Compound	Space group	Case	Method	Remark	Result
the reactant complex of the gas-phase reaction HfCp2Cl2 + SiF(OH)(OSiH3)2 → Hf(OSiF(OSiH3)2)Cp2Cl + HCl	-	singlet; second reactant: a molecular model of a silanol beside a fluoride; surface modeled: silica	ωB97X-D3(BJ)	-	H–Cl distance (bond formed in the reaction) 2.24 Å; Mayer bond order of the H–Cl bond formed in the reaction 0.09
WSi2 (tungsten disilicide)	I4/mmm, tetragonal	Na_W, chemical potentials bounded by the elemental phases or spontaneous vacancy formation, competing compounds not considered	PBEsol on r²SCAN geometries	not checked against measurements; may not be converged with the cell's size	solution energy of Na under W-rich conditions, relative to bulk Na 4.21 eV; solution energy of Na under Si-rich conditions, relative to bulk Na 2.87 eV